First-principles data

## product complex of the gas-phase ligand exchange Ta((CH3)3CN)(N(CH3)2)3 + BCl3 → Ta((CH3)3CN)(N(CH3)2)2Cl + BCl2N(CH3)2, multiplicity = 1
ωB97X-D3(BJ) results
Ta–N separation for the bond that undergoes scission in the reaction: 2.28 Å
Mayer bond index of the Ta-N bond that the reaction cleaves: 0.44
B–Cl separation for the bond that undergoes scission in the reaction: 4.51 Å
Mayer bond index of the B-Cl bond that the reaction cleaves: 0.00
separation of the tantalum and chlorine atoms between which the reaction forms a bond: 2.38 Å
MBO(Ta–Cl) for the bond formed during the reaction: 1.00